- BaSnF4 [P4/nmm]: rev-vdW-DF2 density 5.27 g/cm³, energy above competing phases -23 meV/atom [measured: density 5.15 g/cm³ (tetragonal, X-ray density)]
- CdAlCl4 [P-1]: r²SCAN+D4 net magnetic moment 0.00 μB per atom